Simulation summary

Within RPBE//rev-vdW-DF2, the carbon-depositing step CC(O)CC(O)O* → OC(O)CCO* + C* on the (100) face of iridium (remark: not checked against measurements) is found to have a reaction energy for separately adsorbed reactants and products of -0.29 eV.

the surface reaction CH₃CH₂I_ads → CH₃CHI_ads + H_ads on Rh(111) with 9.9 × 10¹⁴ cm⁻² of preadsorbed F (surface cell area 1.01 nm²) was studied in rev-vdW-DF2 (remark: not checked against measurements; an adsorbed state may be short-lived), where its reaction energy for separately adsorbed reactants and products equals 0.28 eV.

Within rev-vdW-DF2, H abstraction from H₂O* to give OH* and H* on Mo(321) bearing 1.2 PhEt per nm² (1.67 nm² cell, PhEt: ethylbenzene) (remark: not checked against measurements) is found to have a reaction energy for separately adsorbed reactants and products of -1.74 eV.